[LDA] GeBi2Ga2S7 (P-3m1) (remark: doubtful: it includes the strain energy of another functional's geometry): heat of formation = -0.44 eV atom⁻¹
[SevenNet-0 (machine-learned potential)] TaTiS2Se2, sheet: heat of formation = -1.06 eV atom⁻¹